First-principles data

Calculations on KInP2O7 (C2) with GGA-PBEsol yield an average distance from the O site to its first coordination shell of 1.557 Å. With HSE06, we obtain for PbTe2O5 (P2_1/c) a calculated min. direct gap of 3.778 eV.